DFT results

When one Ar atom in amorphous LaAlO3 (at one cell's lowest site, centred 2.52 Å from the nearest atom of the undisturbed glass, closest contact Ar to O 2.73 Å) is calculated with rev-vdW-DF2 on r²SCAN+rVV10 geometries (remark: not checked against measurements; a learned potential made the glass), the insertion energy (from the gas phase, negative when bound) is 0.92 eV. When an In atom (bonded to 5 O at 2.06 to 2.28 Å) in amorphous In-Ga-Zn-O (In:Ga:Zn = 2:1:3) (quenched structure 5, no defects) is calculated with LAK on r²SCAN geometries (remark: such values missed their lab check, which had only other elements; a learned potential made the glass), the indium-115 quadrupolar coupling C_Q is -188 MHz. When the aluminum–boron complex (Al$_\text{C}$–B$_\text{C}$) in diamond (C) (-1 charge state, C_3v configuration) is calculated with HSE06 at r²SCAN's lattice, the mean B–C distance (defect B to 3 C neighbours) is 1.533 Å. When the surface reaction SiH$_2$OCH$_3$* → CH$_3$O* + SiH$_2$* on the Si termination of HfSi(210) indexed with b < c < a is calculated with optB88-vdW//rev-vdW-DF2 (remark: the same calculation in rev-vdW-DF2 missed its lab check), the energy barrier for the surface reaction from the adsorbed initial state is 0.50 eV.